wurtzite GaN containing 16.7 at.% iron relative to total cations, cell and ions relaxed to zero stress, one Ga40Fe8N48 SQS cell, single ferroelectric domain
functional: r2SCAN
remark: the same calculation in r2SCAN+rVV10 missed its lab check; an electronic state is unsure
piezoelectric strain coefficient d33: 2.8 pm/V
piezoelectric strain coefficient d31: -1.4 pm/V
piezoelectric strain coefficient d15: -2.6 pm/V
film piezoelectric modulus d33,f under substrate clamping, along c: 1.95 pm/V

ZrO2:(Sr,Nb) in the polar Pca2₁ phase, on 3.12% and 6.25% of cation sites respectively, fully relaxed, one Zr29Nb2SrO64 special quasirandom structure (SQS), single-domain, x_1 along the long axis and x_3 along P, with P referenced to fluorite
functional: r2SCAN
remark: not checked against measurements
piezoelectric strain coefficient d33: -1.9 pm/V
piezoelectric strain coefficient d31: -5.5 pm/V
piezoelectric strain coefficient d32: -3.0 pm/V
piezoelectric strain coefficient d15: -3.9 pm/V
piezoelectric strain coefficient d24: 10.2 pm/V
film piezoelectric modulus d33,f under substrate clamping, along c: -4.35 pm/V

arsenic-substituted AlN in the wurtzite structure at an anion-site concentration of 2.08%, single-domain configuration, supercell of Al48N47As, σ_ij = 0 for all components
functional: HSE06
remark: the same calculation in r2SCAN+rVV10 missed its lab check
piezoelectric strain coefficient d33: 5.4 pm/V
piezoelectric strain coefficient d31: -2.2 pm/V
piezoelectric strain coefficient d15: -2.7 pm/V
film piezoelectric modulus d33,f under substrate clamping, along c: 4.18 pm/V

wurtzite-structure GaN containing 8.33 at.% lithium and 16.7 at.% titanium relative to total cations, cell and ions relaxed to zero stress, one Ga36Ti8Li4N48 SQS cell, single ferroelectric domain
functional: HSE06
remark: the same calculation in r2SCAN+rVV10 missed its lab check
piezoelectric strain coefficient d33: 4.4 pm/V
piezoelectric strain coefficient d31: -1.7 pm/V
piezoelectric strain coefficient d15: -2.1 pm/V
film piezoelectric modulus d33,f under substrate clamping, along c: 3.23 pm/V

polar orthorhombic (Pca21) HfO2 with La on 3.12% of the cation sites and H on 1.56% of the anion sites, stress-free, one quasi-random Hf31LaO63H cell, single domain, axis 1 the long one and 3 along the polarization as counted from fluorite
functional: PBEsol
remark: not checked against measurements
piezoelectric strain coefficient d33: -2.1 pm/V
piezoelectric strain coefficient d31: -2.8 pm/V
piezoelectric strain coefficient d32: -1.8 pm/V
piezoelectric strain coefficient d15: -2.7 pm/V
piezoelectric strain coefficient d24: 7.1 pm/V
film piezoelectric modulus d33,f under substrate clamping, along c: -3.61 pm/V

In-doped wurtzite Zn0.67Mg0.33O with In on 4.17% of cation sites and charge-compensating vacancies on 2.08% of cation sites, cell and ions relaxed to zero stress, one Zn29Mg16In2O48 SQS cell, single ferroelectric domain
functional: HSE06
remark: the same calculation in r2SCAN+rVV10 missed its lab check; functionals disagree widely
piezoelectric strain coefficient d33: 38.9 pm/V
film piezoelectric modulus d33,f under substrate clamping, along c: 20.07 pm/V

wurtzite ZnO containing 50 at.% calcium relative to total cations, cell and ions relaxed to zero stress, one Zn24Ca24O48 SQS cell, single ferroelectric domain
functional: HSE06
remark: the same calculation in r2SCAN+rVV10 missed its lab check; uncertain, as one strain is very soft
piezoelectric strain coefficient d33: 115.3 pm/V
piezoelectric strain coefficient d31: -42.5 pm/V
piezoelectric strain coefficient d15: -4.9 pm/V

polar Pca2₁ phase of Hf0.25Zr0.75O2 with 3.12 cat.% Ti, fully relaxed, one Zr24Hf7TiO64 special quasirandom structure (SQS), single-domain, x_1 along the long axis and x_3 along P, with P referenced to fluorite
functional: r2SCAN
remark: not checked against measurements
piezoelectric strain coefficient d33: -2.2 pm/V
piezoelectric strain coefficient d31: -6.3 pm/V
piezoelectric strain coefficient d32: -3.0 pm/V
piezoelectric strain coefficient d15: -5.7 pm/V
piezoelectric strain coefficient d24: 7.7 pm/V
film piezoelectric modulus d33,f under substrate clamping, along c: -4.52 pm/V